Task: estimate the BEEF-vdW result for a LaYBC2(100) slab (space group I4mm, no. 107) (film 5.6 angstroms in thickness).
Answer: electronic density of states near the Fermi level (within about 0.2 eV) 0.681 states/eV per atom

Q: What does DFT-LDA give for a Mg5ZnGa4(110) slab (space group P4/mmm, no. 123) (film 4.7 angstroms in thickness)?
A: The electronic density of states near the Fermi level (within about 0.2 eV) is 0.350 states/eV per atom.

Task: estimate the HSE03+SOC result for a WMoAl2(110) slab (space group P4mm, no. 99) (film 9.1 angstroms in thickness).
Answer: electronic density of states near the Fermi level (within about 0.2 eV) 0.388 states/eV per atom

Task: estimate the MS-B86bl result for a CoPd3(11-20) slab (space group R-3m, no. 166) (film 8.1 angstroms in thickness).
Answer: electronic density of states near the Fermi level (within about 0.2 eV) 1.034 states/eV per atom, electron spin polarization in an energy window around EF -45.89 % and maximum local spin moment 2.180 μ_B

Q: What does DFT (PBEsol) give for a SrTl3(111) slab (space group Pm-3m, no. 221) (film 8.4 angstroms in thickness)?
A: The electronic density of states near the Fermi level (within about 0.2 eV) is 0.757 states/eV per atom.

Task: estimate the DFT (PBEsol) result for a CeAl2Ge2(11-20) slab (space group P-3m1, no. 164) (film 8.5 angstroms in thickness).
Answer: electronic density of states near the Fermi level (within about 0.2 eV) 1.834 states/eV per atom and maximum local spin moment 0.887 μ_B

Q: What does DFT (PBEsol) give for a BaCoO2(10-10) slab (space group P3121, no. 152) (film 6.6 angstroms in thickness)?
A: The electronic density of states near the Fermi level (within about 0.2 eV) is 0.498 states/eV per atom, the electron spin polarization in an energy window around EF is -92.44 % and the maximum local spin moment is 2.222 μ_B.

Q: What does AM05 give for a (110) film of Fe4CoAl (about 8 Å thick)?
A: The electronic density of states near the Fermi level (within about 0.2 eV) is 0.927 states/eV per atom, the electron spin polarization in an energy window around EF is -44.68 % and the maximum local spin moment is 2.711 μ_B.

Q: What does HSE06 hybrid DFT give for a PtPd2Cu(001) slab (space group Cmcm, no. 63) (film 9.6 angstroms in thickness) (remark: doubtful)?
A: The electronic density of states near the Fermi level (within about 0.2 eV) is 0.788 states/eV per atom.

Q: What does DFT (PBEsol) give for a Sc2InS(11-20) slab (space group R3m, no. 160) (film 8.8 angstroms in thickness)?
A: The electronic density of states near the Fermi level (within about 0.2 eV) is 0.776 states/eV per atom.

Task: estimate the DFT (PBEsol) result for a (110) slab of LaAgCu (ca. 8 Å thick, in the ordered crystal's own setting, outermost La sites occupied by Lu).
Answer: electronic density of states near the Fermi level (within about 0.2 eV) 0.672 states/eV per atom

Task: estimate the r2SCAN meta-GGA result for a TiTa(100) slab (space group P4/nmm, no. 129) (film 14.7 angstroms in thickness).
Answer: electronic density of states near the Fermi level (within about 0.2 eV) 1.500 states/eV per atom

Q: What does r²SCAN+SOC give for InBiS2 (space group C2/m, no. 12)?
A: The electronic density of states near the Fermi level (within about 0.2 eV) is 0.169 states/eV per atom.

Q: What does r2SCAN meta-GGA give for a FeCo2(110) slab (space group C2/m, no. 12) (film 13.6 angstroms in thickness)?
A: The electronic density of states near the Fermi level (within about 0.2 eV) is 0.652 states/eV per atom, the electron spin polarization in an energy window around EF is -59.20 % and the maximum local spin moment is 3.165 μ_B.

Q: What does r2SCAN meta-GGA give for the (100) surface of TiFe2Co5 (space group I4/mmm) (9.6 Å film) (remark: doubtful)?
A: The electronic density of states near the Fermi level (within about 0.2 eV) is 0.643 states/eV per atom, the electron spin polarization in an energy window around EF is -23.07 % and the maximum local spin moment is 3.183 μ_B.

Task: estimate the DFT-LDA result for a LaPdGeN(100) slab (space group P4/nmm, no. 129) (film 7.9 angstroms in thickness).
Answer: electronic density of states near the Fermi level (within about 0.2 eV) 0.522 states/eV per atom